DFT results

an O vacancy holding one H in amorphous In-Ga-Mg oxide (In:Ga:Mg = 1:1:1), mean over sites
functional: HISS
remark: a learned potential made the glass; not checked against measurements
reaction energy per H of filling the vacancy from H2 gas (negative if favourable) (charge 0 when empty and +1 when filled, Fermi level at the conduction band minimum): 0.37 eV
reaction energy per H of filling the vacancy from H2 gas (negative if favourable) (charge +2 when empty and +1 when filled, Fermi level at the conduction band minimum): -1.40 eV

H_O in a-InLaO (In:La = 5:1), mean of the values at the individual sites
functional: HISS
remark: a learned potential made the glass; not checked against measurements
reaction energy per H of filling the vacancy from H2 gas (negative if favourable) (charge 0 when empty and +1 when filled, Fermi level at the conduction band minimum): -0.15 eV
reaction energy per H of filling the vacancy from H2 gas (negative if favourable) (charge +2 when empty and +1 when filled, Fermi level at the conduction band minimum): -0.61 eV